First-principles data

Au3O4 (space group P21/c), (001) surface, 8.1 Å film by PBEsol => density of states within about 0.2 eV of the Fermi energy 0.913 states/eV per atom
SrIrO4 (space group C2/c), (001) surface, 5.1 Å film by r2SCAN => density of states within about 0.2 eV of the Fermi energy 0.791 states/eV per atom
Ti₂Al₅ (space group C2/m, No. 12), (100) surface, 11.3 Å thin film by r2SCAN-L => density of states within about 0.2 eV of the Fermi energy 0.756 states/eV per atom
ruthenium monoboride, (11-20) slab, approx. thickness 7 Å, Fe instead of the outermost Ru by r2SCAN => density of states within about 0.2 eV of the Fermi energy 0.274 states/eV per atom, spin polarization near EF -20.26 %, maximum site-projected spin moment 1.950 μ_B